Simulation summary

Ru3FeSc4 (space group Im-3m) by MS0 (remark: doubtful) → energy of mixing from ScFe and ScRu in the Pm-3m structure 4.972 meV/atom